Computed values

When Ni substituting for Si (Ni(Si)) in 4H-SiC (4H polytype, charge +1, spin 1/2, on the hexagonal site of Si, about Cs symmetry, nucleus: C with 3 Si at 1.89 to 1.91 Å and 1 Ni at 1.92 Å, 1.92 Å from the atom with the most spin, mean of 2 alike) is calculated with HSE06, the principal ¹³C hyperfine value (smallest in size) is 2.80 MHz, the principal ¹³C hyperfine value (middle in size) is -9.35 MHz, the principal ¹³C hyperfine value (largest in size) is 17.0 MHz and the core-polarization part of the isotropic ¹³C hyperfine coupling is 2.66 MHz.